Simulation summary

According to DFT-r2SCAN, monoclinic V3WMo3 in P2_1/m, No. 11 has a volume-specific absorption cross-section σ_abs/V of a small sphere in H₂O (400–700 nm) of 10 μm²/μm³ and a volume-specific absorption cross-section σ_abs/V of a small sphere in H₂O (700–1350 nm) of 3.7 μm²/μm³.
According to DFT-r2SCAN, cubic TiVW2 in F-43m, No. 216 has a volume-specific absorption cross-section σ_abs/V of a small sphere in H₂O (400–700 nm) of 12 μm²/μm³ and a volume-specific absorption cross-section σ_abs/V of a small sphere in H₂O (700–1350 nm) of 5.2 μm²/μm³.
At the DFT-r2SCAN level, Zr2Co3Ga in P63/mmc shows a volume-specific absorption cross-section σ_abs/V of a small sphere in H₂O (400–700 nm) of 12 μm²/μm³ and a volume-specific absorption cross-section σ_abs/V of a small sphere in H₂O (700–1350 nm) of 3.8 μm²/μm³.
According to DFT-r2SCAN, tetragonal LaAg2GeSi in I4mm, No. 107 has a volume-specific absorption cross-section σ_abs/V of a small sphere in H₂O (400–700 nm) of 14 μm²/μm³ and a volume-specific absorption cross-section σ_abs/V of a small sphere in H₂O (700–1350 nm) of 7.6 μm²/μm³.
According to DFT-r2SCAN, tetragonal Ca2Ni3PdGe4 in P-4m2, No. 115 has a volume-specific absorption cross-section σ_abs/V of a small sphere in H₂O (400–700 nm) of 29 μm²/μm³ and a volume-specific absorption cross-section σ_abs/V of a small sphere in H₂O (700–1350 nm) of 4.6 μm²/μm³.
At the DFT-r2SCAN level, BaCo2N2 in I4/mcm shows a volume-specific absorption cross-section σ_abs/V of a small sphere in H₂O (400–700 nm) of 13 μm²/μm³ and a volume-specific absorption cross-section σ_abs/V of a small sphere in H₂O (700–1350 nm) of 4.0 μm²/μm³.
At the DFT-r2SCAN level, monoclinic In5S7 in C2/m, No. 12 shows a volume-specific absorption cross-section σ_abs/V of a small sphere in H₂O (400–700 nm) of 5.9 μm²/μm³ and a volume-specific absorption cross-section σ_abs/V of a small sphere in H₂O (700–1350 nm) of 6.9 μm²/μm³.
According to DFT-r2SCAN, tetragonal ScMn2B2 in I4/mmm, No. 139 has a volume-specific absorption cross-section σ_abs/V of a small sphere in H₂O (400–700 nm) of 11 μm²/μm³ and a volume-specific absorption cross-section σ_abs/V of a small sphere in H₂O (700–1350 nm) of 4.8 μm²/μm³.
At the DFT-r2SCAN level, tetragonal Y4Mg3Pd in P4/mmm, No. 123 shows a volume-specific absorption cross-section σ_abs/V of a small sphere in H₂O (400–700 nm) of 23 μm²/μm³ and a volume-specific absorption cross-section σ_abs/V of a small sphere in H₂O (700–1350 nm) of 7.5 μm²/μm³.
According to DFT-r2SCAN, tetragonal LaMg9Pt2 in I4_1/amd, No. 141 has a volume-specific absorption cross-section σ_abs/V of a small sphere in H₂O (400–700 nm) of 22 μm²/μm³ and a volume-specific absorption cross-section σ_abs/V of a small sphere in H₂O (700–1350 nm) of 3.7 μm²/μm³.
According to DFT-r2SCAN, La2Pd4ZnSb3 in P-4m2 has a volume-specific absorption cross-section σ_abs/V of a small sphere in H₂O (400–700 nm) of 20 μm²/μm³ and a volume-specific absorption cross-section σ_abs/V of a small sphere in H₂O (700–1350 nm) of 8.4 μm²/μm³.
According to DFT-r2SCAN, Cu3Zn2Al2 in R-3m has a volume-specific absorption cross-section σ_abs/V of a small sphere in H₂O (400–700 nm) of 19 μm²/μm³ and a volume-specific absorption cross-section σ_abs/V of a small sphere in H₂O (700–1350 nm) of 2.4 μm²/μm³.
According to r2SCAN+rVV10, monoclinic BaAu2BiSb in P2_1/m, No. 11 has a volume-specific absorption cross-section σ_abs/V of a small sphere in H₂O (400–700 nm) of 15 μm²/μm³ and a volume-specific absorption cross-section σ_abs/V of a small sphere in H₂O (700–1350 nm) of 6.6 μm²/μm³.
At the DFT-r2SCAN level, Ca5PdZn4 in P4/mmm shows a volume-specific absorption cross-section σ_abs/V of a small sphere in H₂O (400–700 nm) of 36 μm²/μm³ and a volume-specific absorption cross-section σ_abs/V of a small sphere in H₂O (700–1350 nm) of 4.0 μm²/μm³.
According to DFT-r2SCAN, V2FeRh3 in Cmmm has a volume-specific absorption cross-section σ_abs/V of a small sphere in H₂O (400–700 nm) of 7.9 μm²/μm³ and a volume-specific absorption cross-section σ_abs/V of a small sphere in H₂O (700–1350 nm) of 2.7 μm²/μm³.
At the DFT-r2SCAN level, monoclinic Sc6P3TeS2 in C2/m, No. 12 shows a volume-specific absorption cross-section σ_abs/V of a small sphere in H₂O (400–700 nm) of 13 μm²/μm³ and a volume-specific absorption cross-section σ_abs/V of a small sphere in H₂O (700–1350 nm) of 16 μm²/μm³.